Calculated properties

Mg4As2N in I4/mmm by PET-OMat-S (machine-learned potential) => polycrystalline shear modulus in the Voigt-Reuss-Hill approximation 21.58 GPa, isotropic Young's modulus in the Voigt–Reuss–Hill (VRH) scheme 58.78 GPa, elastic stiffness constant C11 117.8 GPa, elastic stiffness constant C12 42.32 GPa, elastic stiffness constant C13 47.41 GPa, elastic stiffness constant C33 131.4 GPa